With r²SCAN+rVV10, we obtain for monoclinic (P21/c) HfO2 with La on 12.5% of the cation sites, Ti on 6.25% of the cation sites and compensating vacancies on 3.12% of the O sites (stress-free, one quasi-random Hf26La4Ti2O62 cell) (remark: not checked against measurements) an average high-frequency dielectric constant ε_∞ of 4.65.
Calculations on scandium and molybdenum co-doped tetragonal-phase ZrO₂ (P42/nmc), at 6.25% and 3.12% of cation sites, respectively (stress-free, one quasi-random Zr29Sc2MoO64 cell) with DFT (LDA) (remark: not checked against measurements) yield an average high-frequency dielectric constant ε_∞ of 5.66.
Calculations on P21/c monoclinic HfO₂ with 6.25% Gd and 6.25% Sc cation-site substitution and 3.12% compensating O-site vacancies (stress-free, one quasi-random Hf28Gd2Sc2O62 cell) with DFT (LDA) (remark: not checked against measurements) yield an average high-frequency dielectric constant ε_∞ of 4.87.
With DFT-PBEsol, we obtain for Hf₀.₇₅Zr₀.₂₅O₂ in space group Pca2₁ (No. 29) (stress-free, one quasi-random Hf24Zr8O64 cell) (remark: not checked against measurements) an average high-frequency dielectric constant ε_∞ of 5.23.
With r²SCAN+rVV10, we obtain for tetragonal (P42/nmc) ZrO2 with Sr on 3.12% of the cation sites and compensating vacancies on 1.56% of the O sites (stress-free, one quasi-random Zr31SrO63 cell) (remark: not checked against measurements) an average high-frequency dielectric constant ε_∞ of 5.04.
Calculations on monoclinic HfO₂, space group P21/c, doped with scandium (18.8% of cation sites) and containing 4.69% compensating oxygen vacancies (stress-free, one quasi-random Hf26Sc6O61 cell) with r²SCAN+rVV10 (remark: not checked against measurements) yield an average high-frequency dielectric constant ε_∞ of 4.46.
Calculations on tetragonal P42/nmc Hf₀.₅Zr₀.₅O₂ with Ti substituting 6.25% of the cations (clamped to the polar phase's (111) plane at -2% biaxial strain, in its own lowest orientation, one quasi-random Hf15Zr15Ti2O64 cell) with DFT-PBEsol (remark: not checked against measurements; the tetragonal cell is distorted, and is tetragonal only on average) yield an average high-frequency dielectric constant ε_∞ of 5.31.
With r²SCAN+rVV10, we obtain for strontium and molybdenum co-doped tetragonal-phase ZrO₂ (P42/nmc), at 6.25% and 6.25% of cation sites, respectively (stress-free, one quasi-random Zr28Sr2Mo2O64 cell) (remark: not checked against measurements) an average high-frequency dielectric constant ε_∞ of 5.10.
Calculations on ZrO₂ with the monoclinic P21/c structure and dual cation substitution by Gd (6.25%) and Ta (6.25%) (stress-free, one quasi-random Zr28Gd2Ta2O64 cell) with DFT-PBEsol (remark: not checked against measurements) yield an average high-frequency dielectric constant ε_∞ of 5.31.
With DFT-r2SCAN, we obtain for t-HfO₂ (P42/nmc) (clamped to the polar phase's (001) plane at +1% biaxial strain, in its own lowest orientation) (remark: not checked against measurements) an average high-frequency dielectric constant ε_∞ of 4.70.
With DFT-PBEsol, we obtain for tetragonal (P42/nmc) Hf₀.₅Zr₀.₅O₂:Zn with Zn at a cation-site fraction of 6.25% and compensating V_O at an O-site fraction of 3.12% (stress-free, one quasi-random Hf15Zr15Zn2O62 cell) (remark: not checked against measurements) an average high-frequency dielectric constant ε_∞ of 5.27.
Calculations on t-Hf₀.₅Zr₀.₅O₂ (P42/nmc) (clamped to the polar phase's (001) plane at -1% biaxial strain, in its own lowest orientation, one quasi-random Hf16Zr16O64 cell) with r²SCAN+rVV10 (remark: not checked against measurements) yield an average high-frequency dielectric constant ε_∞ of 4.94.
Calculations on polar orthorhombic ZrO₂ whose cation sites are 12.5% La and 6.25% Si, with 3.12% of the O sites vacant to compensate (stress-free, one quasi-random Zr26La4Si2O62 cell) with r²SCAN+rVV10 (remark: not checked against measurements; the polar phase is strongly distorted) yield an average high-frequency dielectric constant ε_∞ of 4.76.
Calculations on polar orthorhombic (Pca21) Hf₀.₅Zr₀.₅O₂ with Nd on 12.5% of the cation sites and compensating vacancies on 3.12% of the O sites (stress-free, one quasi-random Hf14Zr14Nd4O62 cell) with DFT-PBEsol (remark: not checked against measurements) yield an average high-frequency dielectric constant ε_∞ of 5.19.
Calculations on monoclinic ZrO₂, space group P21/c, doped with antimony (6.25% of cation sites) and containing 1.56% compensating oxygen vacancies (stress-free, one quasi-random Zr30Sb2O63 cell) with DFT (LDA) (remark: not checked against measurements) yield an average high-frequency dielectric constant ε_∞ of 5.47.
With r²SCAN+rVV10, we obtain for magnesium and tantalum co-doped tetragonal-phase HfO₂ (P42/nmc), at 6.25% and 12.5% of cation sites, respectively (stress-free, one quasi-random Hf26Ta4Mg2O64 cell) (remark: not checked against measurements; the tetragonal cell is distorted, and is tetragonal only on average) an average high-frequency dielectric constant ε_∞ of 4.78.